First-principles data

Task: estimate the DFT-PBEsol result for polar o-ZrO₂ with 6.25% of the cations replaced by Sb and 1.56% of the O sites left vacant as compensation (stress-free, one Zr₃₀Sb₂O₆₃ SQS, homogeneous ferroelectric reversal, oxygen shifting across the cation planes via the Pbcm phase) (remark: not checked against measurements).
Answer: activation barrier for ferroelectric switching 132.2 meV per formula unit, ΔE between final and initial polarization states, E_final − E_initial, with dopants kept on their original sites -0.1 meV per formula unit and P_s = ΔP/2 along the c axis 68.0 μC/cm2

Task: estimate the r²SCAN+rVV10 result for Pca2₁ Hf₀.₅Zr₀.₅O₂ ((111) layer under equibiaxial strain of -1%, one Hf₁₆Zr₁₆O₆₄ special quasi-random cell, domain-wall-free polarization reversal through the tetragonal phase) (remark: not checked against measurements).
Answer: activation barrier for ferroelectric switching 62.5 meV per formula unit, P_s = ΔP/2 along the c axis 56.0 μC/cm2 and spontaneous polarization along the film normal 33.0 μC/cm2

Q: What does r²SCAN+rVV10 give for polar o-Hf₀.₅Zr₀.₅O₂ with 6.25% of the cations replaced by Gd and 1.56% of the O sites left vacant as compensation ((001)-oriented film at 0% biaxial strain, single Hf₁₅Zr₁₅Gd₂O₆₃ special quasirandom structure, lowest unconstrained polarization-switching path found for 32 formula units) (remark: not checked against measurements; the path passes a structure below both polar states)?
A: The activation barrier for ferroelectric switching is 33.7 meV per formula unit.

Q: What does HSE06 on r²SCAN+rVV10 geometries give for wurtzite AlN doped with Y (16.7% of all cation sites), with the dopants filling adjacent c-planes in sequence (unstressed, Al₄₀Y₈N₄₈ simulation cell, collective (uniform) polarization switching through a layered hexagonal intermediate structure) (remark: not checked against measurements)?
A: The activation barrier for ferroelectric switching is 227.3 meV per formula unit.

Task: estimate the DFT (LDA) result for polar orthorhombic (Pca21) ZrO2 with Gd on 6.25% of the cation sites and F on 3.12% of the anion sites (stress-free, one quasi-random Zr30Gd2O62F2 cell, uniform polarization reversal with the polar and spacer layers swapping roles) (remark: not checked against measurements).
Answer: activation barrier for ferroelectric switching 47.0 meV per formula unit, ΔE between final and initial polarization states, E_final − E_initial, with dopants kept on their original sites 32.0 meV per formula unit and P_s = ΔP/2 along the c axis 52.3 μC/cm2

Q: What does DFT-r2SCAN give for polar o-Hf₀.₅Zr₀.₅O₂ with 6.25% of the cations replaced by Ga and 1.56% of the O sites left vacant as compensation (stress-free, one Hf₁₅Zr₁₅Ga₂O₆₃ SQS, homogeneous ferroelectric reversal, oxygen shifting across the cation planes via the Pbcm phase) (remark: not checked against measurements)?
A: The activation barrier for ferroelectric switching is 153.0 meV per formula unit, the ΔE between final and initial polarization states, E_final − E_initial, with dopants kept on their original sites is 7.2 meV per formula unit and the P_s = ΔP/2 along the c axis is 72.7 μC/cm2.

Q: What does DFT-r2SCAN give for polar orthorhombic Hf₀.₅Zr₀.₅O₂ (space group Pca2_1) with 12.5% of the cations replaced by Y and 12.5% by Nb (σ = 0, Hf₁₂Zr₁₂Y₄Nb₄O₆₄ SQS (one configuration), lowest path found for P reversal of 32 f.u., no constraint on the path) (remark: not checked against measurements)?
A: The activation barrier for ferroelectric switching is 16.9 meV per formula unit.

Task: estimate the DFT-r2SCAN result for Ca,O-codoped wurtzite Al₀.₆₇Sc₀.₃₃N with 2.08% of the cation sites occupied by Ca and 2.08% of the anion sites by O (σ = 0, Al₃₁Sc₁₆CaN₄₇O SQS (one configuration), lowest path found for P reversal of 48 f.u., no constraint on the path) (remark: not checked against measurements).
Answer: activation barrier for ferroelectric switching 62.2 meV per formula unit

Task: estimate the DFT-r2SCAN result for polar o-ZrO₂ with 6.25% of the cations replaced by Gd and 1.56% of the O sites left vacant as compensation ((111) layer under equibiaxial strain of -2%, one Zr₃₀Gd₂O₆₃ special quasi-random cell, domain-wall-free polarization reversal through the tetragonal phase) (remark: not checked against measurements; the polar phase is strongly distorted).
Answer: activation barrier for ferroelectric switching 28.4 meV per formula unit, ΔE between final and initial polarization states, E_final − E_initial, with dopants kept on their original sites 22.3 meV per formula unit and P_s = ΔP/2 along the c axis 41.6 μC/cm2

Q: What does DFT-PBEsol give for wurtzite AlN containing 4.17 at.% yttrium relative to total cations (cell relaxed to zero stress, single Al₄₆Y₂N₄₈ SQS, all units switched together via the layered hexagonal phase) (remark: not checked against measurements)?
A: The activation barrier for ferroelectric switching is 189.0 meV per formula unit and the ΔE between final and initial polarization states, E_final − E_initial, with dopants kept on their original sites is 0.0 meV per formula unit.

Task: estimate the r²SCAN+rVV10 result for wurtzite ZnO containing 4.17 at.% calcium relative to total cations (σ = 0, Zn₄₆Ca₂O₄₈ SQS (one configuration), lowest path found for P reversal of 48 f.u., no constraint on the path) (remark: not checked against measurements).
Answer: activation barrier for ferroelectric switching 60.8 meV per formula unit

Q: What does DFT-PBEsol give for polar orthorhombic ZrO₂ (space group Pca2_1) with 6.25% of the cations replaced by Gd and 6.25% by Nb (cell relaxed to zero stress, single Zr₂₈Gd₂Nb₂O₆₄ SQS, all units switched together via the tetragonal structure) (remark: not checked against measurements)?
A: The activation barrier for ferroelectric switching is 29.1 meV per formula unit, the ΔE between final and initial polarization states, E_final − E_initial, with dopants kept on their original sites is -3.6 meV per formula unit and the P_s = ΔP/2 along the c axis is 53.7 μC/cm2.

Q: What does HSE06 on r²SCAN+rVV10 geometries give for wurtzite-structure GaN containing 25 at.% zinc and 12.5 at.% niobium relative to total cations (σ = 0, Ga₃₀Zn₁₂Nb₆N₄₈ SQS (one configuration), lowest path found for P reversal of 48 f.u., no constraint on the path) (remark: not checked against measurements)?
A: The activation barrier for ferroelectric switching is 76.5 meV per formula unit.

Q: What does HSE06 on r²SCAN+rVV10 geometries give for wurtzite GaN containing 33.3 at.% yttrium relative to total cations ((0001) thin film, in-plane biaxial strain 0%, one Ga₃₂Y₁₆N₄₈ quasirandom supercell, homogeneous ferroelectric switching along the path through the planar h-BN-like configuration) (remark: not checked against measurements)?
A: The activation barrier for ferroelectric switching is 326.0 meV per formula unit.

Q: What does DFT-r2SCAN give for polar orthorhombic (Pca21) HfO2 with Zr on 50% of the cation sites, with the dopants filling adjacent cation planes in turn, normal to the polar phase's a axis (stress-free, Hf16Zr16O64 cell, uniform polarization reversal with the polar and spacer layers swapping roles) (remark: not checked against measurements; another path to the same state is lower)?
A: The activation barrier for ferroelectric switching is 70.8 meV per formula unit.

Task: estimate the DFT-r2SCAN result for wurtzite Al0.67Sc0.33N with B on 16.7% of the cation sites ((0001) film at -3% biaxial strain, one quasi-random Al24Sc16B8N48 cell, lowest unconstrained path found for polarization reversal in 48 formula units) (remark: not checked against measurements; the path passes a structure below both polar states).
Answer: activation barrier for ferroelectric switching 18.0 meV per formula unit

Q: What does DFT (LDA) give for polar orthorhombic (Pca21) Hf0.5Zr0.5O2 with Nb on 12.5% of the cation sites and N on 6.25% of the anion sites (stress-free, one quasi-random Hf14Zr14Nb4O60N4 cell, lowest unconstrained path found for polarization reversal in 32 formula units) (remark: not checked against measurements)?
A: The activation barrier for ferroelectric switching is 49.4 meV per formula unit.

Task: estimate the r²SCAN+rVV10 result for polar orthorhombic (Pca21) Hf0.5Zr0.5O2 with Ti on 6.25% of the cation sites ((001) film at -1% biaxial strain, one quasi-random Hf15Zr15Ti2O64 cell, uniform polarization reversal with the polar and spacer layers swapping roles) (remark: not checked against measurements).
Answer: activation barrier for ferroelectric switching 64.2 meV per formula unit, ΔE between final and initial polarization states, E_final − E_initial, with dopants kept on their original sites 0.1 meV per formula unit and P_s = ΔP/2 along the c axis 57.6 μC/cm2

Q: What does HSE06 on r²SCAN+rVV10 geometries give for Pca2₁ HfO₂ ((101) film, -2% biaxial strain, homogeneous switching via the tetragonal phase) (remark: not checked against measurements)?
A: The activation barrier for ferroelectric switching is 72.9 meV per formula unit.

Q: What does HSE06 on r²SCAN+rVV10 geometries give for polar o-HfO₂ with 3.12% of the cations replaced by Ca and 1.56% of the O sites left vacant as compensation ((001)-oriented film at +1% biaxial strain, single Hf₃₁CaO₆₃ special quasirandom structure, lowest unconstrained polarization-switching path found for 32 formula units) (remark: not checked against measurements; the path passes a structure below both polar states)?
A: The activation barrier for ferroelectric switching is 19.5 meV per formula unit.

Q: What does DFT-r2SCAN give for polar orthorhombic (Pca21) ZrO2 with Y on 12.5% of the cation sites and F on 6.25% of the anion sites (stress-free, one quasi-random Zr28Y4O60F4 cell, uniform polarization reversal through the tetragonal structure) (remark: not checked against measurements; the tetragonal structure is distorted)?
A: The activation barrier for ferroelectric switching is 44.4 meV per formula unit, the ΔE between final and initial polarization states, E_final − E_initial, with dopants kept on their original sites is 17.8 meV per formula unit and the P_s = ΔP/2 along the c axis is 45.5 μC/cm2.

Q: What does DFT-PBEsol give for polar orthorhombic (Pca21) ZrO2 with Ti on 3.12% of the cation sites (stress-free, one quasi-random Zr31TiO64 cell, lowest unconstrained path found for polarization reversal in 32 formula units) (remark: not checked against measurements; its saddle is one of uniform reversal)?
A: The activation barrier for ferroelectric switching is 36.1 meV per formula unit.

Q: What does r²SCAN+rVV10 give for polar o-Hf₀.₅Zr₀.₅O₂ with 6.25% of the cations replaced by Y and 1.56% of the O sites left vacant as compensation (Hf₁₅Zr₁₅Y₂O₆₃ SQS (one configuration), (111) film strained biaxially by -2%, collective polarization reversal with role reversal of polar and spacer layers) (remark: not checked against measurements)?
A: The activation barrier for ferroelectric switching is 44.6 meV per formula unit, the ΔE between final and initial polarization states, E_final − E_initial, with dopants kept on their original sites is 19.3 meV per formula unit, the P_s = ΔP/2 along the c axis is 52.6 μC/cm2 and the spontaneous polarization along the film normal is 31.3 μC/cm2.

Task: estimate the HSE06 on r²SCAN+rVV10 geometries result for polar orthorhombic (Pca21) ZrO2 with Dy on 6.25% of the cation sites and compensating vacancies on 1.56% of the O sites (stress-free, one quasi-random Zr30Dy2O63 cell, uniform polarization reversal with the polar and spacer layers swapping roles) (remark: not checked against measurements).
Answer: activation barrier for ferroelectric switching 32.6 meV per formula unit